Computed values

compound  case  functional  remark  net Ru growth per cycle (100 °C) [atoms/nm²]  net Ru growth per cycle (200 °C) [atoms/nm²]  net Ru growth per cycle (300 °C) [atoms/nm²]  net Ru growth per cycle (400 °C) [atoms/nm²]
plasma-free ALD of Ru metal on Ru(10-15) with bis(cyclopentadienyl)ruthenium(II) and CH3OH  doses: 10 Pa for 2 s then 100 Pa for 10 s, with 5 s purges  a mean-field microkinetic model on r2SCAN+rVV10//rev-vdW-DF2 (worse than guessing on published processes)  this model missed its lab check; every site acts as a step edge in the model; the precursor already loosens a ligand as it lands; the model has no sink for the precursor's carbon, so any that stays limits growth; no growth of Ru, with solid C favoured; that may be false, as this functional puts deposition too far uphill  0.00  0.00  0.00  0.00